Simulation summary

We ran r2SCAN+U on FrMnF4 in P4/n and found that its sizes of spin moments (with spin-orbit coupling, Mn) is 3.29 μB and its net spin moment (with spin-orbit coupling) is 4.00 μB per formula unit.
When CrPd6Sb in P4/mmm is calculated with r²SCAN, the sizes of spin moments (with spin-orbit coupling, Cr) is 3.48 μB.
When Zn3Cr4PaO12 in Im-3 is calculated with r2SCAN+U, the sizes of spin moments (with spin-orbit coupling, Cr) is 2.20 μB.
We ran r²SCAN on Fe2Co5Pt5 in C2/m and found that its sizes of spin moments (with spin-orbit coupling, Fe) is 3.24 μB, its sizes of spin moments (with spin-orbit coupling, Co) is 2.10 μB, its sizes of spin moments (with spin-orbit coupling, Pt) is 0.38 μB and its net spin moment (with spin-orbit coupling) is 18.07 μB per formula unit.
When MnPo2O6 in P21/c is calculated with r2SCAN+U, the sizes of spin moments (with spin-orbit coupling, Mn) is 2.58 μB and the net spin moment (with spin-orbit coupling) is 2.98 μB per formula unit.
When Y5In2Te2 in Cmce is calculated with r2SCAN+rVV10, the sizes of spin moments (with spin-orbit coupling, Y) is 0.28 μB and the net spin moment (with spin-orbit coupling) is 3.00 μB per formula unit.
When NaTlWF6 in P-31c is calculated with r2SCAN+U, the sizes of spin moments (with spin-orbit coupling, W) is 0.92 μB and the net spin moment (with spin-orbit coupling) is 1.92 μB per formula unit.
We ran r²SCAN on Tl2U3NpO12 in R-3m and found that its sizes of spin moments (with spin-orbit coupling, Np) is 2.39 μB and its net spin moment (with spin-orbit coupling) is 2.82 μB per formula unit.
When NiIrPt6 in I4/mmm is calculated with r²SCAN, the sizes of spin moments (with spin-orbit coupling, Ni) is 1.07 μB, the sizes of spin moments (with spin-orbit coupling, Ir) is 0.39 μB, the sizes of spin moments (with spin-orbit coupling, Pt) is 0.15 μB and the net spin moment (with spin-orbit coupling) is 2.25 μB per formula unit.
We ran r²SCAN on PbCuPuS3 in P21/m and found that its sizes of spin moments (with spin-orbit coupling, Pu) is 4.54 μB and its net spin moment (with spin-orbit coupling) is 4.84 μB per formula unit.
When BiCu3O2(SeO3)2Cl in Pmmn is calculated with r2SCAN+rVV10, the sizes of spin moments (with spin-orbit coupling, Cu) is 0.67 μB and the net spin moment (with spin-orbit coupling) is 2.99 μB per formula unit.
When Na2ThPuF8 in I-4m2 is calculated with r2SCAN+U, the sizes of spin moments (with spin-orbit coupling, Pu) is 4.98 μB and the net spin moment (with spin-orbit coupling) is 5.84 μB per formula unit.
When Ba2YbCmO6 in Fm-3m is calculated with r²SCAN, the sizes of spin moments (with spin-orbit coupling, Yb) is 0.89 μB, the sizes of spin moments (with spin-orbit coupling, Cm) is 4.86 μB and the net spin moment (with spin-orbit coupling) is 3.98 μB per formula unit.
We ran r²SCAN on W3Cr5 in Amm2 and found that its sizes of spin moments (with spin-orbit coupling, W) is 0.55 μB and its net spin moment (with spin-orbit coupling) is 0.13 μB per formula unit.
We ran r2SCAN+rVV10 on Zn2MnTe3 in Cc and found that its sizes of spin moments (with spin-orbit coupling, Mn) is 4.33 μB.
We ran r²SCAN on HfZrFeCu in F-43m and found that its sizes of spin moments (with spin-orbit coupling, Hf) is 0.31 μB, its sizes of spin moments (with spin-orbit coupling, Zr) is 0.35 μB, its sizes of spin moments (with spin-orbit coupling, Fe) is 1.66 μB and its net spin moment (with spin-orbit coupling) is 0.34 μB per formula unit.
When C36 Laves phase TaCo2 is calculated with r²SCAN, the sizes of spin moments (with spin-orbit coupling, Ta) is 0.18 μB, the sizes of spin moments (with spin-orbit coupling, Co) is 1.60 μB and the net spin moment (with spin-orbit coupling) is 3.23 μB per formula unit.
When K2RaIrO4 in I-4m2 is calculated with r²SCAN, the sizes of spin moments (with spin-orbit coupling, Ir) is 1.11 μB and the sizes of spin moments (with spin-orbit coupling, O) is 0.26 μB.
When Tl3Pu2TiTe6 in C2/m is calculated with r2SCAN+rVV10, the sizes of spin moments (with spin-orbit coupling, Pu) is 4.78 μB, the sizes of spin moments (with spin-orbit coupling, Ti) is 0.97 μB and the net spin moment (with spin-orbit coupling) is 10.72 μB per formula unit.
When Y5Os2O12 in C2/m is calculated with r²SCAN, the sizes of spin moments (with spin-orbit coupling, Os) is 0.66 μB.
When Cs2CrU2S6 in C2/m is calculated with r2SCAN+rVV10, the sizes of spin moments (with spin-orbit coupling, Cr) is 3.36 μB, the sizes of spin moments (with spin-orbit coupling, U) is 1.85 μB and the net spin moment (with spin-orbit coupling) is 7.77 μB per formula unit.
When MgCr2SnSe6 in R3 is calculated with r²SCAN, the sizes of spin moments (with spin-orbit coupling, Cr) is 2.94 μB and the net spin moment (with spin-orbit coupling) is 6.00 μB per formula unit.
When Ca2Fe3Sb(PO4)6 in R3 is calculated with r2SCAN+U, the sizes of spin moments (with spin-orbit coupling, Fe) is 4.04 μB and the net spin moment (with spin-orbit coupling) is 5.00 μB per formula unit.
We ran r²SCAN on Cr4Rh7Pt in P-1 and found that its sizes of spin moments (with spin-orbit coupling, Cr) is 2.78 μB.
We ran r²SCAN on Ce3AmO8 in R-3m and found that its sizes of spin moments (with spin-orbit coupling, Am) is 4.59 μB and its net spin moment (with spin-orbit coupling) is 4.83 μB per formula unit.
We ran r2SCAN+U on TlBa2Cu2CmO7 in Pmm2 and found that its sizes of spin moments (with spin-orbit coupling, Cu) is 0.57 μB and its sizes of spin moments (with spin-orbit coupling, Cm) is 6.30 μB.
When Sr3Cu2O4I2 in I4/mmm is calculated with r2SCAN+U+rVV10, the sizes of spin moments (with spin-orbit coupling, Cu) is 0.56 μB.
When Na2AuTeI6 in P1 is calculated with r2SCAN+rVV10, the sizes of spin moments (with spin-orbit coupling, Te) is 0.30 μB.
We ran r²SCAN on ZrNi4Ir in F-43m and found that its sizes of spin moments (with spin-orbit coupling, Ni) is 0.41 μB, its sizes of spin moments (with spin-orbit coupling, Ir) is 0.28 μB and its net spin moment (with spin-orbit coupling) is 1.50 μB per formula unit.
When ScNpZrO6 in P42nm is calculated with r²SCAN, the sizes of spin moments (with spin-orbit coupling, Np) is 1.70 μB and the net spin moment (with spin-orbit coupling) is 1.88 μB per formula unit.
We ran r2SCAN+U on RaSr2Mn2Si4O14 in C2 and found that its sizes of spin moments (with spin-orbit coupling, Mn) is 3.32 μB and its net spin moment (with spin-orbit coupling) is 8.00 μB per formula unit.
We ran r²SCAN on Zr2WCo3 in R-3m and found that its sizes of spin moments (with spin-orbit coupling, Co) is 1.28 μB.